{"compound": "β-Si3N4(0001) with 6.0 NH2 and 6.0 NH per nm²", "system": "surface N atom (bonded to 2 Si, and to Ga of the adsorbate; 1.4 Å below the adsorbate-free surface's top heavy atom) beside the adsorbed product of the step N-GaEt2* + NH3 → N-GaEt(NH2)* + C2H6 (earlier: GaEt3 binds at N-H and loses Et as C2H6), coverage 0.67 per nm²", "method": "r²SCAN+rVV10", "remark": "the product may have lower forms", "shortest bond length N-Si [Å]": 1.71, "longest bond length N-Si [Å]": 1.72, "bond length N-Ga (to the adsorbate) [Å]": 1.94}